Simulation summary

Co5NiPd2 (No. 160) by EAM (force field) -> elastic constant C44 52.10 GPa, Poisson's ratio (Hill average) 0.346, longitudinal speed of sound in a polycrystal 5.090 km/s, transverse speed of sound in a polycrystal 2.468 km/s, elastic Debye temperature 358.1 K
Hg2MgTe4Zn (No. 160) by GGA-PBEsol -> elastic constant C44 12.17 GPa, Poisson's ratio (Hill average) 0.344, longitudinal speed of sound in a polycrystal 3.090 km/s, transverse speed of sound in a polycrystal 1.506 km/s, elastic Debye temperature 157.7 K
Hf4Ru5Zn (P4/mmm) by PET-MAD-S 1.6 (machine-learned potential) -> elastic constant C44 70.33 GPa, Poisson's ratio (Hill average) 0.264, longitudinal speed of sound in a polycrystal 4.646 km/s, transverse speed of sound in a polycrystal 2.630 km/s, elastic Debye temperature 343.9 K
CoLu3O (No. 167) by PET-OMat-S (machine-learned potential) -> elastic constant C44 65.21 GPa, Poisson's ratio (Hill average) 0.240, longitudinal speed of sound in a polycrystal 3.966 km/s, transverse speed of sound in a polycrystal 2.320 km/s, elastic Debye temperature 288.9 K